Crystal	Symmetry	System	Functional	Result
PtZn7	Fm-3m	(110) in-plane biaxial strain of +1.5%	PBEsol	density of states within about 0.2 eV of the Fermi level 0.241 states/eV per atom
Ta	Cccm	-	rMS-RPBEl	density of states within about 0.2 eV of the Fermi level 0.823 states/eV per atom
TaRhAu	I4mm	(001) in-plane biaxial strain of -1.2%	r²SCAN	density of states within about 0.2 eV of the Fermi level 0.527 states/eV per atom; mean Fermi velocity 4.027 10⁵ m/s; energy relative to the unstrained cell 5.686 meV/atom; mean in-plane stress, positive in tension -4.622 GPa
Ti2Pd5Cu	I4/mmm	-	GAM	density of states within about 0.2 eV of the Fermi level 1.126 states/eV per atom; spin polarisation near the Fermi level 81.52 %; largest spin moment on one atom 0.508 μB